Relaxed structures from a DFT study of these cases:
- an O vacancy with added H near the interface of orthorhombic HfO2(100) on amorphous SiO2
- an O vacancy near the interface of orthorhombic HfO2(100) on amorphous SiO2

They can include metastable forms and reference structures, such as a clean host or a free molecule. Learned potentials proposed many of the starting structures, and made any amorphous part.

A periodic cell (HHf50O173Si37, net moment 1 μB), relaxed in r2SCAN:
261
Lattice="11.2608 0 0 0.0512 11.2991 0 0 0 25.829" pbc="T T T"
O 11.148 10.221 0.035
O 6.697 1.06 0.118
O 2.854 6.008 0.153
O 4.917 7.64 0.218
O 9.262 1.875 0.267
O 0.325 6.755 0.31
O 7.222 8.841 0.267
O 4.856 4.136 0.398
O 2.436 10.913 0.39
Hf 2.394 1.834 0.941
Hf 9.06 4.095 0.927
Hf 1.075 4.945 0.942
Hf 3.532 9.286 1.083
Hf 11.235 8.566 1.178
Hf 5.87 2.777 1.327
Hf 4.603 5.862 1.275
Hf 6.795 10.685 1.252
Hf 10.412 0.604 1.432
Hf 8.183 7.371 1.39
O 8.746 10.694 1.744
O 4.215 1.587 1.778
O 10.851 3.666 1.825
O 6.541 6.177 1.855
O 1.835 8.412 1.88
O 7.659 3.307 2.391
O 2.006 3.385 2.416
O 5.303 10.046 2.395
O 0.937 1.08 2.456
O 9.877 7.892 2.541
O 3.2 5.559 2.645
O 8.848 5.574 2.554
O 4.136 7.874 2.641
O 6.458 1.004 2.708
O 10.983 10.182 2.678
O 0.706 6.094 2.931
O 5.279 3.982 3.01
O 7.469 8.618 2.99
O 3.004 10.663 3.034
O 9.754 1.606 3.11
Hf 4.586 0.506 3.599
Hf 0.253 2.828 3.601
Hf 7.021 5.087 3.619
Hf 2.4 7.292 3.601
Hf 9.227 9.649 3.708
Hf 7.909 1.796 4.005
Hf 3.408 4.048 3.994
Hf 10.251 6.27 3.997
Hf 5.617 8.557 3.954
Hf 1.246 10.829 3.985
O 3.464 1.951 4.454
O 10.276 4.204 4.497
O 5.784 6.487 4.456
O 1.228 8.736 4.492
O 8.052 11.041 4.525
O 0.486 1.283 5.037
O 7.257 3.545 5.027
O 9.515 8.067 5.032
O 5.026 10.314 5.018
O 2.725 5.798 5.095
O 1.649 3.534 5.182
O 8.415 5.799 5.18
O 3.91 8.05 5.237
O 6.135 1.284 5.287
O 10.665 10.325 5.278
O 4.639 4.239 5.701
O 0.152 6.498 5.711
O 6.899 8.785 5.679
O 2.422 11.034 5.735
O 9.106 1.998 5.756
Hf 4.546 6.321 6.242
Hf 2.27 1.796 6.265
Hf 9.055 4.059 6.257
Hf 0.066 8.585 6.264
Hf 6.81 10.846 6.271
Hf 10.305 0.616 6.63
Hf 5.813 2.857 6.629
Hf 1.352 5.107 6.625
Hf 8.076 7.4 6.566
Hf 3.608 9.638 6.61
O 10.883 3.956 7.139
O 6.379 6.209 7.086
O 1.904 8.48 7.111
O 4.096 1.707 7.161
O 8.628 10.755 7.169
O 0.826 1.127 7.638
O 9.855 7.913 7.606
O 5.37 10.193 7.643
O 7.588 3.419 7.676
O 3.145 5.63 7.662
O 1.988 3.369 7.85
O 8.721 5.652 7.786
O 4.26 7.933 7.835
O 6.478 1.133 7.921
O 10.986 10.173 7.883
O 0.767 6.225 8.328
O 7.492 8.52 8.324
O 9.716 1.722 8.406
O 5.229 3.931 8.394
O 3.03 10.754 8.398
Hf 2.519 7.372 8.849
Hf 4.692 0.637 8.934
Hf 0.182 2.86 8.907
Hf 6.896 5.206 8.874
Hf 9.185 9.683 8.892
Hf 10.157 6.33 9.115
Hf 1.198 10.816 9.24
Hf 7.863 1.945 9.285
Hf 3.403 4.038 9.302
Hf 5.666 8.668 9.265
O 1.255 8.723 9.639
O 10.194 4.286 9.74
O 5.649 6.574 9.664
O 3.481 1.967 9.928
O 8.257 11.227 9.939
O 0.522 1.243 10.217
O 2.728 5.809 10.236
O 9.58 8.069 10.164
O 5.119 10.425 10.24
O 7.234 3.73 10.361
O 8.353 5.963 10.362
O 1.548 3.541 10.456
O 3.857 8.178 10.545
O 10.695 10.259 10.505
O 6.127 1.451 10.555
O 6.987 8.927 10.911
O 4.61 4.28 11.039
O 11.268 6.423 10.991
O 8.994 2.214 11.075
O 2.256 10.877 11.159
Hf 0.172 8.432 11.327
Hf 4.435 6.388 11.436
Hf 2.188 1.678 11.531
Hf 8.995 4.29 11.452
Hf 9.835 0.479 11.632
Hf 6.687 10.94 11.616
Hf 8.211 7.571 11.795
Hf 1.257 5.094 11.902
Hf 5.922 3.071 12.079
O 6.376 6.364 12.127
Hf 3.343 9.534 12.304
O 10.801 3.869 12.404
O 1.788 8.306 12.353
O 8.424 10.946 12.551
O 2.975 5.887 12.798
O 9.886 8.47 12.768
O 3.519 1.011 12.926
O 2.164 3.331 12.945
O 8.832 5.87 12.96
O 6.14 1.267 13.067
Si 11.109 2.379 13.071
O 5.192 10.363 13.069
O 7.525 3.849 13.157
O 4.624 7.74 13.171
O 10.92 10.705 13.332
Si 6.111 7.225 13.548
O 7.307 8.267 13.503
O 4.692 3.462 13.612
Si 4.837 0.541 13.751
O 0.761 5.828 13.751
H 0.406 11.062 13.84
Si 7.869 5.18 14.109
Si 10.257 9.345 14.078
Si 3.201 3.507 14.23
O 2.675 9.893 14.199
Si 2.24 6.108 14.299
O 6.532 6.02 14.594
O 0.056 2.556 14.662
O 0.289 8.749 14.807
O 2.894 4.857 15.083
O 2.5 7.421 15.187
Si 1.874 8.912 15.191
O 9.105 9.58 15.166
O 2.905 2.352 15.349
O 4.824 0.709 15.375
O 8.738 4.973 15.454
O 0.406 0.258 15.941
Si 11.149 1.794 16.055
Si 4.113 1.875 16.3
O 9.566 1.698 16.406
O 9.511 7.337 16.449
O 5.067 3.185 16.528
Si 9.428 5.745 16.714
Si 9.164 8.91 16.654
O 1.774 9.486 16.727
O 10.839 5.017 17.029
O 0.657 2.647 17.192
Si 0.552 10.459 17.157
O 7.519 3.052 17.291
O 7.738 9.098 17.429
O 10.396 9.672 17.401
Si 8.764 2.152 17.732
Si 6.063 3.556 17.743
O 3.656 1.429 17.808
Si 11.14 3.78 18.048
O 8.652 5.538 18.104
O 6.123 5.122 18.183
O 0.765 0.05 18.486
O 8.226 0.851 18.514
O 9.797 3.042 18.62
Si 7.05 8.873 18.902
O 5.595 2.679 19.022
Si 7.37 5.78 19.023
O 5.434 8.981 19.154
Si 4.242 1.833 19.286
O 0.752 4.262 19.296
O 7.346 7.354 19.325
O 1.271 6.849 19.646
Si 8.439 0.083 19.915
O 7.727 9.961 19.89
O 0.59 9.336 19.981
Si 0.326 10.912 19.968
O 4.639 0.491 20.076
O 10.036 11.155 20.195
O 3.316 2.665 20.349
Si 1.188 5.386 20.34
O 7.52 5.044 20.448
O 3.076 8.666 20.409
Si 1.537 8.183 20.529
Si 4.678 8.735 20.588
O 2.658 5.098 20.917
O 1.035 0.434 21.11
O 7.926 1.023 21.102
O 5.112 4.356 21.168
O 5.197 7.392 21.329
Si 3.601 3.898 21.398
O 0.19 5.464 21.622
Si 4.678 0.152 21.664
Si 6.599 4.62 21.705
O 5.072 9.884 21.664
O 1.015 7.909 22.043
O 7.216 3.275 22.322
O 3.279 0.406 22.372
Si 7.229 1.675 22.372
Si 1.71 0.652 22.544
O 5.744 1.056 22.472
O 6.494 5.763 22.849
Si 0.43 6.578 22.785
Si 5.453 7.006 22.883
O 3.414 3.656 22.999
O 1.419 2.135 23.127
O 4.066 6.679 23.63
O 10.331 6.723 23.639
O 1.228 10.88 23.649
O 8.079 1.347 23.723
O 6.153 8.218 23.725
O 1.597 6.197 23.822
Si 2.54 2.845 24.105
Si 2.796 6.945 24.633
O 3.331 1.733 24.95
O 2.626 8.474 25.135
Si 7.898 1.891 25.215
Si 10.129 6.415 25.234
Si 5.848 8.676 25.226
Si 1.135 11.06 25.235
O 1.88 3.572 25.46
O 10.627 4.766 25.489
O 7.412 3.394 25.573
O 5.175 10.098 25.611
O 0.581 1.231 25.754
O 8.584 5.872 25.786
O 9.629 7.966 25.818

A periodic cell (HHf50O173Si37, net moment 1 μB), relaxed in r2SCAN:
261
Lattice="11.2608 0 0 0.0512 11.2991 0 0 0 25.829" pbc="T T T"
O 11.147 10.22 0.03
O 6.695 1.063 0.113
O 2.855 6.009 0.142
O 4.912 7.643 0.22
O 9.258 1.874 0.261
O 0.326 6.754 0.311
O 7.219 8.839 0.277
O 4.852 4.137 0.404
O 2.434 10.915 0.388
Hf 2.394 1.833 0.942
Hf 9.059 4.096 0.93
Hf 1.077 4.946 0.944
Hf 3.529 9.293 1.095
Hf 11.236 8.567 1.177
Hf 5.868 2.777 1.329
Hf 4.599 5.865 1.274
Hf 6.792 10.69 1.251
Hf 10.411 0.603 1.429
Hf 8.183 7.369 1.397
O 8.743 10.69 1.745
O 4.215 1.583 1.78
O 10.851 3.667 1.826
O 6.537 6.175 1.86
O 1.835 8.408 1.887
O 7.657 3.307 2.393
O 2.005 3.382 2.419
O 5.311 10.041 2.401
O 0.935 1.079 2.452
O 9.88 7.89 2.546
O 3.196 5.555 2.643
O 8.844 5.574 2.563
O 6.457 1.005 2.705
O 4.135 7.872 2.651
O 10.984 10.179 2.67
O 0.704 6.091 2.94
O 5.278 3.976 3.018
O 7.472 8.601 3.004
O 3.006 10.658 3.024
O 9.751 1.605 3.107
Hf 4.589 0.502 3.6
Hf 0.25 2.829 3.601
Hf 7.016 5.086 3.626
Hf 2.398 7.286 3.608
Hf 9.227 9.646 3.708
Hf 7.908 1.795 4.005
Hf 3.407 4.046 3.998
Hf 10.249 6.266 4.007
Hf 5.621 8.546 3.963
Hf 1.248 10.825 3.979
O 3.46 1.946 4.451
O 10.273 4.201 4.501
O 5.78 6.477 4.469
O 1.233 8.734 4.5
O 8.044 11.037 4.519
O 0.486 1.278 5.028
O 7.254 3.542 5.034
O 9.514 8.064 5.046
O 5.023 10.304 5.017
O 2.723 5.793 5.101
O 1.647 3.531 5.187
O 8.412 5.796 5.196
O 6.126 1.28 5.281
O 3.912 8.038 5.254
O 10.658 10.325 5.252
O 4.635 4.232 5.711
O 0.147 6.492 5.724
O 6.898 8.774 5.692
O 2.424 11.026 5.73
O 9.1 1.997 5.755
Hf 2.272 1.79 6.26
Hf 9.052 4.06 6.269
Hf 4.538 6.311 6.262
Hf 0.06 8.588 6.263
Hf 6.8 10.84 6.268
Hf 10.302 0.609 6.608
Hf 5.82 2.851 6.63
Hf 1.345 5.101 6.637
Hf 8.076 7.391 6.586
Hf 3.605 9.624 6.617
O 10.879 3.935 7.141
O 6.378 6.201 7.106
O 1.893 8.47 7.129
O 4.094 1.712 7.164
O 8.624 10.748 7.156
O 0.815 1.122 7.62
O 9.855 7.915 7.636
O 5.367 10.18 7.639
O 7.593 3.413 7.688
O 3.133 5.62 7.67
O 8.738 5.653 7.817
O 10.999 10.161 7.821
O 6.474 1.126 7.912
O 1.982 3.355 7.854
O 4.237 7.923 7.868
O 7.481 8.497 8.348
O 9.71 1.7 8.409
O 5.237 3.925 8.399
O 0.752 6.209 8.351
O 3.028 10.752 8.385
Hf 4.689 0.626 8.927
Hf 0.168 2.841 8.896
Hf 6.911 5.196 8.887
Hf 2.476 7.378 8.881
Hf 9.188 9.679 8.866
Hf 10.161 6.371 9.183
Hf 1.19 10.81 9.203
Hf 7.861 1.906 9.299
Hf 3.417 4.017 9.284
Hf 5.658 8.639 9.285
O 5.637 6.543 9.694
O 1.216 8.724 9.674
O 10.238 4.301 9.781
O 3.474 1.954 9.932
O 8.192 11.184 9.93
O 0.558 1.237 10.198
O 2.716 5.775 10.23
O 9.555 8.105 10.225
O 5.093 10.403 10.224
O 1.544 3.531 10.441
O 7.234 3.705 10.368
O 8.358 5.945 10.384
O 10.641 10.315 10.356
O 6.106 1.435 10.549
O 3.843 8.145 10.586
O 6.922 8.87 10.968
O 9.004 2.177 11.083
O 4.587 4.257 11.051
O 11.281 6.481 11.056
O 2.232 10.846 11.148
Hf 0.109 8.613 11.423
Hf 2.179 1.64 11.536
Hf 8.992 4.244 11.456
Hf 4.425 6.352 11.45
Hf 6.646 10.9 11.61
Hf 9.814 0.388 11.664
Hf 1.219 5.042 11.773
Hf 8.191 7.53 11.847
Hf 5.92 3.033 12.069
O 6.36 6.276 12.159
Hf 3.293 9.519 12.308
O 10.812 3.849 12.426
O 1.753 8.307 12.385
O 8.364 10.9 12.554
O 2.797 5.944 12.757
O 3.493 0.98 12.937
O 2.182 3.352 12.926
O 9.858 8.233 12.872
O 10.959 10.415 12.946
O 8.815 5.777 12.969
O 6.098 1.228 13.059
Si 11.119 2.32 13.067
O 5.165 10.314 13.068
O 7.532 3.752 13.179
O 4.588 7.59 13.249
O 4.707 3.463 13.605
Si 6.092 7.112 13.596
O 7.269 8.172 13.567
Si 4.809 0.489 13.757
O 0.722 5.796 13.895
Si 10.3 9.355 13.995
Si 7.862 5.088 14.121
Si 3.217 3.495 14.203
O 2.748 9.862 14.232
Si 2.306 6.142 14.319
H 0.127 5.331 14.495
O 0.076 2.611 14.648
O 6.522 5.899 14.629
O 0.292 8.768 14.826
O 2.945 4.872 15.05
O 9.151 9.648 15.098
O 2.461 7.431 15.23
Si 1.862 8.955 15.209
O 2.906 2.37 15.341
O 4.8 0.691 15.379
O 8.783 4.946 15.448
O 0.391 0.29 15.941
Si 11.159 1.822 16.033
Si 4.106 1.872 16.295
O 9.572 1.764 16.379
O 9.455 7.365 16.396
O 5.073 3.175 16.516
Si 9.149 8.961 16.577
Si 9.406 5.783 16.707
O 1.76 9.528 16.746
O 10.85 5.085 16.992
Si 0.519 10.493 17.148
O 0.668 2.706 17.156
O 7.518 3.065 17.299
O 7.716 9.148 17.357
O 10.37 9.686 17.381
Si 8.788 2.191 17.72
Si 6.057 3.561 17.736
O 3.638 1.448 17.805
Si 11.156 3.835 18.016
O 8.65 5.551 18.096
O 6.114 5.132 18.162
O 0.702 0.092 18.483
O 8.295 0.88 18.511
O 9.815 3.104 18.593
Si 7.043 8.911 18.837
O 5.581 2.694 19.018
Si 7.353 5.808 18.998
O 5.431 9.016 19.133
O 7.333 7.387 19.249
Si 4.227 1.849 19.284
O 0.77 4.321 19.258
O 1.309 6.886 19.645
O 7.733 9.982 19.833
Si 8.452 0.096 19.91
O 0.619 9.365 19.965
Si 0.32 10.934 19.972
O 4.622 0.508 20.071
Si 1.201 5.422 20.33
O 10.033 11.145 20.258
O 3.306 2.682 20.35
O 7.503 5.098 20.435
O 3.097 8.702 20.439
Si 1.558 8.218 20.535
Si 4.704 8.77 20.582
O 2.659 5.113 20.924
O 1.047 0.457 21.103
O 7.898 1.027 21.086
O 5.111 4.365 21.168
O 5.224 7.423 21.32
Si 3.6 3.911 21.403
O 0.19 5.498 21.602
Si 4.683 0.176 21.661
Si 6.598 4.646 21.695
O 5.117 9.917 21.655
O 1.008 7.939 22.041
O 7.241 3.303 22.291
O 3.282 0.398 22.378
Si 7.225 1.702 22.357
Si 1.714 0.659 22.543
O 5.729 1.111 22.461
O 6.489 5.779 22.849
Si 0.428 6.602 22.777
Si 5.456 7.029 22.877
O 3.416 3.668 23.004
O 1.426 2.141 23.128
O 4.063 6.708 23.614
O 10.331 6.728 23.639
O 1.224 10.887 23.645
O 8.069 1.369 23.71
O 6.157 8.232 23.731
O 1.597 6.215 23.81
Si 2.545 2.851 24.109
Si 2.795 6.958 24.629
O 3.335 1.739 24.953
O 2.621 8.482 25.142
Si 7.894 1.896 25.21
Si 10.13 6.415 25.235
Si 5.847 8.68 25.233
Si 1.134 11.061 25.232
O 1.88 3.574 25.464
O 10.626 4.766 25.49
O 7.409 3.399 25.576
O 5.173 10.102 25.619
O 0.58 1.232 25.752
O 8.584 5.871 25.791
O 9.629 7.964 25.822

A periodic cell (HHf50O173Si37, net moment 1 μB), relaxed in r2SCAN:
261
Lattice="11.2608 0 0 0.0512 11.2991 0 0 0 25.829" pbc="T T T"
O 11.134 10.226 0.033
O 6.688 1.067 0.115
O 2.851 6.012 0.144
O 4.91 7.645 0.224
O 9.249 1.878 0.265
O 0.321 6.757 0.31
O 7.215 8.846 0.281
O 4.847 4.142 0.41
O 2.422 10.916 0.391
Hf 2.384 1.836 0.949
Hf 9.051 4.098 0.931
Hf 1.071 4.95 0.946
Hf 3.521 9.291 1.087
Hf 11.225 8.57 1.177
Hf 5.86 2.779 1.332
Hf 4.591 5.87 1.28
Hf 6.781 10.694 1.254
Hf 10.399 0.609 1.434
Hf 8.175 7.37 1.396
O 8.732 10.698 1.749
O 4.204 1.59 1.787
O 10.842 3.67 1.83
O 6.53 6.177 1.863
O 1.825 8.411 1.883
O 7.646 3.311 2.398
O 1.994 3.386 2.429
O 5.296 10.046 2.4
O 0.922 1.085 2.46
O 9.869 7.895 2.544
O 3.184 5.557 2.646
O 8.837 5.576 2.563
O 4.125 7.873 2.648
O 6.444 1.01 2.711
O 10.973 10.184 2.671
O 0.693 6.096 2.94
O 5.267 3.979 3.027
O 7.46 8.606 3.002
O 2.992 10.665 3.031
O 9.738 1.611 3.115
Hf 4.572 0.507 3.602
Hf 0.238 2.834 3.607
Hf 7.006 5.089 3.63
Hf 2.388 7.29 3.606
Hf 9.213 9.654 3.707
Hf 7.892 1.802 4.012
Hf 3.396 4.05 4.005
Hf 10.237 6.272 4.005
Hf 5.609 8.551 3.961
Hf 1.233 10.832 3.981
O 3.446 1.949 4.459
O 10.264 4.207 4.51
O 5.767 6.481 4.471
O 1.218 8.739 4.496
O 8.028 11.043 4.52
O 0.473 1.285 5.037
O 7.241 3.55 5.044
O 9.501 8.069 5.041
O 5.011 10.31 5.017
O 2.709 5.797 5.102
O 1.638 3.533 5.201
O 8.401 5.801 5.193
O 3.897 8.044 5.248
O 6.113 1.292 5.295
O 10.641 10.336 5.252
O 4.619 4.235 5.726
O 0.134 6.498 5.725
O 6.884 8.78 5.689
O 2.409 11.032 5.734
O 9.085 2.005 5.764
Hf 2.257 1.792 6.268
Hf 9.042 4.065 6.275
Hf 4.52 6.316 6.264
Hf 0.048 8.595 6.256
Hf 6.786 10.847 6.268
Hf 10.292 0.623 6.616
Hf 5.8 2.859 6.649
Hf 1.324 5.107 6.641
Hf 8.058 7.393 6.578
Hf 3.592 9.627 6.614
O 6.362 6.198 7.106
O 1.88 8.479 7.124
O 4.079 1.717 7.171
O 10.869 3.933 7.153
O 8.608 10.764 7.156
O 0.804 1.13 7.633
O 9.836 7.924 7.626
O 5.355 10.184 7.638
O 7.574 3.42 7.704
O 3.113 5.623 7.672
O 8.724 5.658 7.806
O 10.982 10.166 7.81
O 6.462 1.132 7.926
O 1.964 3.364 7.884
O 4.225 7.923 7.86
O 7.464 8.5 8.339
O 9.699 1.71 8.43
O 0.737 6.216 8.352
O 3.019 10.754 8.383
O 5.208 3.92 8.452
Hf 4.68 0.628 8.93
Hf 0.161 2.861 8.938
Hf 6.898 5.2 8.889
Hf 2.465 7.379 8.883
Hf 9.168 9.686 8.855
Hf 10.139 6.387 9.167
Hf 1.175 10.802 9.18
Hf 7.846 1.918 9.31
Hf 3.36 4.023 9.307
Hf 5.642 8.64 9.28
O 5.614 6.526 9.692
O 1.194 8.728 9.657
O 10.214 4.315 9.775
O 3.451 1.94 9.934
O 8.187 11.193 9.937
O 0.542 1.223 10.206
O 2.717 5.794 10.238
O 9.532 8.125 10.213
O 5.089 10.408 10.219
O 10.625 10.325 10.337
O 7.201 3.724 10.401
O 8.344 5.955 10.372
O 1.536 3.54 10.511
O 6.102 1.435 10.572
O 3.834 8.16 10.57
O 11.235 6.527 11.027
O 6.906 8.871 10.957
O 8.976 2.187 11.101
O 2.221 10.819 11.142
O 4.473 4.178 11.197
Hf 0.096 8.641 11.416
Hf 2.171 1.566 11.506
Hf 8.989 4.263 11.465
Hf 4.413 6.387 11.46
Hf 9.787 0.384 11.643
Hf 6.633 10.891 11.612
Hf 8.191 7.537 11.838
Hf 1.142 5.18 11.875
Hf 5.974 3.023 12.113
H 3.299 3.772 12.226
O 6.343 6.274 12.159
Hf 3.298 9.492 12.337
O 10.807 3.829 12.4
O 1.746 8.291 12.355
O 8.352 10.905 12.558
O 2.549 3.438 12.848
O 2.889 5.948 12.774
O 3.496 0.973 12.94
O 9.848 8.257 12.856
O 10.946 10.431 12.929
Si 11.137 2.32 13.041
O 8.807 5.801 12.956
O 6.103 1.224 13.084
O 5.17 10.316 13.074
O 7.582 3.758 13.198
O 4.612 7.67 13.21
O 7.274 8.193 13.546
Si 6.095 7.136 13.585
O 4.875 3.495 13.746
Si 4.806 0.482 13.768
O 0.742 5.726 13.801
Si 10.285 9.37 13.989
Si 7.886 5.112 14.135
O 2.731 9.854 14.234
Si 3.397 3.575 14.344
Si 2.211 6.124 14.303
O 0.154 2.574 14.611
O 6.537 5.931 14.624
O 0.276 8.797 14.818
O 2.984 4.932 15.092
O 9.137 9.658 15.095
O 2.427 7.424 15.21
Si 1.844 8.94 15.215
O 4.793 0.661 15.395
O 2.957 2.396 15.36
O 8.783 4.952 15.464
O 0.41 0.297 15.949
Si 11.199 1.838 16.019
Si 4.129 1.839 16.332
O 9.607 1.805 16.355
O 9.471 7.374 16.395
O 5.101 3.136 16.555
Si 9.15 8.962 16.573
Si 9.448 5.788 16.699
O 1.75 9.521 16.751
O 10.879 5.104 17.034
O 0.707 2.721 17.14
Si 0.516 10.497 17.152
O 7.545 3.039 17.338
O 7.716 9.144 17.355
O 10.362 9.701 17.378
Si 8.84 2.187 17.723
O 3.643 1.425 17.832
Si 6.087 3.533 17.774
Si 11.196 3.841 18.018
O 8.664 5.557 18.082
O 6.132 5.105 18.187
O 0.691 0.098 18.489
O 8.381 0.856 18.504
O 9.863 3.096 18.6
Si 7.056 8.906 18.84
O 5.6 2.659 19.047
Si 7.38 5.802 18.998
O 5.445 9.015 19.145
Si 4.234 1.831 19.312
O 0.82 4.3 19.269
O 7.342 7.382 19.253
O 1.339 6.875 19.651
O 7.752 9.98 19.83
Si 8.486 0.085 19.915
O 0.647 9.358 19.951
Si 0.338 10.925 19.982
O 4.607 0.482 20.092
Si 1.227 5.412 20.337
O 10.055 11.119 20.311
O 3.322 2.676 20.375
O 7.53 5.099 20.442
Si 1.576 8.211 20.537
O 3.115 8.7 20.459
Si 4.722 8.763 20.594
O 2.679 5.112 20.952
O 1.087 0.446 21.101
O 7.91 1.031 21.072
O 5.133 4.361 21.173
O 5.238 7.411 21.327
Si 3.622 3.91 21.421
O 0.201 5.493 21.599
Si 4.694 0.159 21.682
Si 6.621 4.645 21.696
O 5.142 9.904 21.674
O 1.009 7.938 22.039
O 7.261 3.3 22.293
O 3.301 0.374 22.418
Si 7.241 1.699 22.35
O 5.744 1.109 22.459
Si 1.732 0.652 22.551
Si 0.431 6.599 22.773
O 6.504 5.772 22.857
Si 5.467 7.018 22.884
O 3.442 3.665 23.023
O 1.448 2.139 23.129
O 4.072 6.698 23.621
O 10.334 6.724 23.637
O 1.214 10.89 23.649
O 8.073 1.364 23.712
O 6.163 8.224 23.738
O 1.599 6.214 23.808
Si 2.558 2.851 24.118
Si 2.799 6.955 24.626
O 3.341 1.741 24.971
O 2.624 8.48 25.137
Si 7.888 1.898 25.209
Si 10.126 6.416 25.232
Si 5.845 8.681 25.235
Si 1.122 11.066 25.235
O 1.88 3.575 25.469
O 10.621 4.767 25.493
O 7.402 3.401 25.576
O 5.168 10.104 25.616
O 0.571 1.238 25.757
O 8.579 5.873 25.79
O 9.622 7.965 25.819
